{"compound": "Zn5Te2SSe2", "space_group": "No. 1", "system": "P1 atomic arrangement with 39% mixed pairs", "method": "r2SCANh", "remark": "doubtful: it includes the strain energy of another functional's geometry", "energy relative to the P1 ordering with 67% unlike pairs [meV/atom]": 1.754}
{"compound": "In5As2P2Sb", "space_group": "No. 1", "system": "P1 atomic arrangement with 44% mixed pairs", "method": "r²SCAN", "energy relative to the P1 ordering with 67% unlike pairs [meV/atom]": 2.248}